Within GGA-PBEsol, L21-TiNi2Al (remark: without LO-TO splitting) is found to have a maximum zone-center phonon frequency (no LO-TO splitting) of 329 cm^-1.
Within optB88-vdW, W3MoSe8 in Pmm2 is found to have a hole effective mass (harmonic mean over directions) of 0.907 m_e.
Within SCAN, Zn2SeTe in Pm is found to have a m_e* of 0.11 m_e.
Pb2NbSnO6 in P4mm was studied in GGA-PBEsol, where its calculated density equals 8.275 g/cm3, its average nearest-neighbor distance ⟨d_NN⟩ equals 2.097 Å, its a-axis length equals 4.029 Å, its unit-cell edge length c equals 8.925 Å and its mean distance d_avg of the 6 nearest atoms from the Nb site equals 2.031 Å.
Within SevenNet-l3i5 (machine-learned potential), Ga2AlAsSb2 in P3m1 (+1.5% biaxial strain in the (0001) plane, other dimensions held) is found to have a ΔE vs. the undeformed cell of 3.558 meV/atom and a half-trace of the in-plane stress tensor (compression negative) of 1.311 GPa.
HfZr3S8 in P-4m2 was studied in r²SCAN+D3(BJ), where its m_e* equals 0.23 m_e.
Within PBE0@PBE, MgCdZn6O8 in Cm (+1% biaxial strain in the (001) plane) is found to have a computed minimum direct band gap of 3.208 eV.
Experiment gives unstrained BaZrS3 (perovskite, Pnma) a band gap of 1.73 eV (direct, UV-Vis and photoluminescence). perovskite BaZrS3 in Pnma (+2% biaxial strain in the (100) plane) was studied in HSE06@PBE, where its computed band gap equals 1.7 eV.
Sc3In2N5 in C2/m (+1% uniaxial strain along [001], other dimensions held) was studied in GGA-PBE (remark: doubtful: the differences between the cells may be largely numerical noise or rounding), where its m_e* equals 0.51 m_e.
LaScF6 in P2/m was studied in GGA-PBE, where its mean distance d_avg of the 8 nearest atoms from the Sc site equals 2.249 Å.
Ga3AlP4 in P3m1 was studied in DFT-LDA, where its computed band gap equals 1.3 eV.
In experiments on Nb2O5 (phase not stated), the density is 4.47 g/cm³ (given as specific gravity). niobium pentoxide in Pbam was studied in GGA-PBE, where its a-axis length equals 5.730 Å, its lattice parameter b equals 12.10 Å, its unit-cell edge length c equals 3.585 Å, its calculated density equals 3.552 g/cm3, its average nearest-neighbor distance ⟨d_NN⟩ equals 1.855 Å and its minimum first-shell distance around Nb equals 1.801 Å.
Within rigid-ion Morse (force field), SrCu2O2 in I41/amd (-1% biaxial strain in the (110) plane) (remark: doubtful: it relaxed to a cell whose proportions differ from the given one's by over 8%) is found to have a volume of 14 Å^3/atom.
InGaPAs in Pm (+1.5% biaxial strain in the (100) plane) was studied in GGA-PBEsol, where its a-axis length equals 7.038 Å, its lattice parameter b equals 4.127 Å, its unit-cell edge length c equals 7.189 Å, its calculated density equals 4.926 g/cm3, its average nearest-neighbor distance ⟨d_NN⟩ equals 2.460 Å and its minimum first-shell distance around In equals 2.547 Å.
Within WC, LiCaGa in P-6m2 (remark: without LO-TO splitting) is found to have a maximum zone-center phonon frequency (no LO-TO splitting) of 357 cm^-1.
ZrTa3C4 in C2/m (+1% biaxial strain in the (001) plane) was studied in r²SCAN, where its a-axis length equals 10.20 Å, its lattice parameter b equals 4.571 Å, its unit-cell edge length c equals 9.046 Å, its calculated density equals 12.07 g/cm3, its average nearest-neighbor distance ⟨d_NN⟩ equals 2.242 Å and its minimum first-shell distance around C equals 2.219 Å.
Within r²SCAN, fluorite-type CoSi2 in Fm-3m (-0.8% biaxial strain in the (001) plane) is found to have an electronic DOS in a window of about ±0.2 eV centered on the Fermi energy of 0.319 states/eV per atom and a Fermi-surface average of v_F of 7.975 10⁵ m/s.
Ge4Si5C5 in Cm (-1.2% uniaxial strain along [100]) was studied in PET-OMat-S (machine-learned potential), where its ΔE vs. the undeformed cell equals 0.844 meV/atom and its axial stress under uniaxial loading (tensile positive) equals -1.659 GPa.
Within r²SCAN, a sheet of WMoTe4 is found to have an IP of 5.0 eV.
Experimentally, GaAs (F-43m) has a bulk modulus of 75.4 GPa (298 K, adiabatic). 2H-gallium arsenide was studied in bond-order (force field), where its compression modulus equals 75 GPa.
Ag2CuAl in P3m1 (at 2.5 GPa) was studied in GGA-PBEsol (remark: doubtful: the k-mesh, or the interpolation on it, may be too coarse), where its electronic DOS in a window of about ±0.2 eV centered on the Fermi energy equals 0.199 states/eV per atom and its Fermi-surface average of v_F equals 10.42 10⁵ m/s.
Within GGA-PBEsol, In3AlGa2P6 in P31m (+2% biaxial strain in the (0001) plane, other dimensions held) (remark: without LO-TO splitting) is found to have a maximum zone-center phonon frequency (no LO-TO splitting) of 394 cm^-1.
Within PET-OMAD-S (machine-learned potential), Ga5BN4P2 in P3m1 is found to have a volume of 13 Å^3/atom.
Within GGA-PBEsol, YSc3AlInP6 in Pmm2 is found to have a volume of 19 Å^3/atom.